First-principles data

Li<sub>8</sub>PbO<sub>6</sub> (R-3), +1.6% uniaxial strain along [0001], other dimensions held | DFT-PBEsol | strain-induced change in total energy 0.860 meV atom⁻¹ | uniaxial stress (tension positive) 2.501 GPa
In4AlP3As2 (R3m), -0.8% biaxial strain in the (0001) plane | GFN1-xTB (tight binding) | strain-induced change in total energy 1.144 meV atom⁻¹ | ⟨σ<sub>∥</sub>⟩ (tension positive) -0.910 GPa